Compound  Case  Theory  Remark  Quadrupole coupling C_Q of ¹⁷O [MHz]  Field-gradient asymmetry η
amorphous InGaZnO4 of low density (4.75 g/cm³)  O atom (bonded to 2 In, 1 Ga and 1 Zn; 2.74 Å from the defect) at an O vacancy holding one H (charge +1; as H on metal; the missing O was bonded to 1 In and 3 Zn; nearest metals Zn at 1.9 Å, In at 1.9 Å, Zn at 2.0 Å, Zn at 3.1 Å and Zn at 3.2 Å)  DFT (r2SCAN)  such values missed their lab check; a learned potential made the glass  3.49  0.30